DFT results

1. BaAs [P63/mmc]: r2SCAN meta-GGA computed band gap 0.00 eV
2. KTlZn2P2 [P-3m1]: DFT (PBEsol) lowest optical phonon at the zone centre (negative if imaginary) 42.52 cm⁻¹
3. FePb4 [P4/mcc]: PBEsol+SOC (remark: doubtful) density of states within about 0.4 eV of the Fermi level 0.678 states/eV per atom
4. ordered SnSe0.75Te0.25 [Pm]: rev-vdW-DF2 density 6.090 g/cm³, mean distance to the nearest neighbour 2.811 Å, lattice constant a 4.564 Å, lattice constant b 4.264 Å, lattice constant c 11.76 Å, β of the conventional cell 90.04 °
5. ordered Mg0.5Zn0.5O [P3m1]: DFT (PBEsol) energy relative to the Pmmn structure 3.28 meV/atom
6. SrPt2PbGe [P4/nmm]: HSE06 hybrid DFT density of states within about 0.2 eV of the Fermi level 0.387 states/eV per atom
7. Ti5VSn2O2 [Amm2], at 6 GPa: PET-OMat-S (machine-learned potential) (remark: doubtful: it relaxed to a cell whose proportions differ from the given one's by over 8%) volume 14.5 Å³/atom
8. Ga2Sb2Te5Se [P1]: PET-OMat-S (machine-learned potential) volume 34.8 Å³/atom
9. K3InF6 [I4/m]: PBEsol+D3(BJ) (remark: doubtful) hole mass (harmonic mean over directions) 3.875 m_e
10. Mn2Fe5Ni [P4mm]: MEAM (force field) volume 11.8 Å³/atom
11. NaCl-type LaN: DFT-LDA computed band gap 0.00 eV
12. V3Cr5 [P4/mmm], +2% isotropic strain within the (110) plane: rMS-RPBEl computed band gap 0.00 eV